Calculated properties

Task: estimate the HSE06 ΔSCF on r2SCAN+rVV10 geometries result for a surface Ge atom (bonded to 3 Ge, and to As of the adsorbate; 0.4 Å below the adsorbate-free surface's top heavy atom) beside reacted AsH3 (split into AsH2 (on Ge) and H (on Ge)) on bare Ge(100), with buckled dimers (p(2×2)) (coverage 0.78 per nm²) (remark: its lab check passed, but had no case like this; a 3p hole stands in for the 3d one; other products may be lower).
Answer: Ge 3d5/2 core-level binding energy (CLBE, from the surface's pre-adsorption vacuum level, aligned to one measured peak) 33.55 eV and Ge 3d5/2 BE shift from the substrate signal -0.27 eV

Q: What does r2SCAN ΔSCF on r2SCAN+rVV10 geometries give for a surface Ge atom (bonded to H, 2 Ge and Si; 1.5 Å below the surface's top heavy atom) of Si0.5Ge0.5(100), with OH on each dimer's Si and H on its Ge, on alternate sides of the row (remark: one random arrangement of the alloy; a 3p hole stands in for the 3d one)?
A: The Ge 3d5/2 CEBE (vs. vacuum, calibrated to one measured line) is 33.49 eV, the Ge 3d5/2 BE shift from the substrate signal is 0.17 eV, the Ge 3d5/2 BE shift from the substrate line (initial-state part only) is 0.00 eV and the final-state term of ΔE_B(Ge 3d5/2) relative to the substrate peak is 0.17 eV.